Simulation summary

Within DFT (PBE), tetragonal Li$_5$O$_9$P$_2$V (space group I4/mcm) (+1% biaxial strain parallel to (100)) is found to have a theoretical electronic band gap of 0.0 eV.
Within WC, KScSn2O6 (space group Amm2) is found to have a theoretical minimum vertical band gap of 2.078 eV.
BaMn2Bi2 (space group I4/mmm) (+3.6% biaxial strain in the (100) plane) was studied in DFT (PBE), where its net spin moment equals 0.0 μ_B/atom.
Within PBE+D3(BJ), trigonal MoNb$_3$S$_7$Se (space group P3m1) (+1.5% biaxial strain parallel to (0001)) is found to have a cell volume per atom of 19 Å³ per atom.
tetragonal CdFeMg$_6$O$_8$ (space group P4/mmm) (-0.5% biaxial strain parallel to (001)) was studied in DFT (PBE), where its cell volume per atom equals 10 Å³ per atom.
Within r2SCAN+rVV10, cubic CoMo$_2$ (space group Fm$\bar{3}$m) (under 3 GPa pressure) is found to have an electronic DOS in a window of about ±0.2 eV centered on the Fermi energy of 1.162 states/eV per atom and an average Fermi velocity of 3.573 10⁵ m/s.
Within rev-vdW-DF2, tetragonal CuGeO$_2$ (space group P4/nmm) is found to have a heat of formation of -0.9 eV/atom.
Within hybrid DFT (HSE06), trigonal ordered In$_{0.5}$Al$_{0.5}$Sb (space group P3m1) ((0001) biaxial strain, ε$_∥$ = +1%, ε$_⊥$ = 0) is found to have a theoretical electronic band gap of 0.9 eV.
A sheet of TiS2 (on the lattice of TiSe2) was studied in rSCAN, where its valence band maximum below the vacuum level equals 6.5 eV.
CdZnTe2 (space group P-4m2) (+1.6% uniaxial strain along [001], other dimensions held) was studied in DFT (PBE), where its average nearest-neighbor distance equals 2.750 Å, its smallest first-neighbour distance of zinc equals 2.712 Å and its maximum distance from Zn to its first-shell neighbors equals 2.712 Å.
monoclinic Se (space group C2/m) was studied in PBE+D4, where its relative total energy (P3121 phase taken as zero) equals 98.38 meV per atom.
Within DFT (PBE), ScInGa2S6 (space group P-3m1) is found to have a lowest optical phonon frequency at Γ (imaginary shown as negative) of -84.14 cm^-1.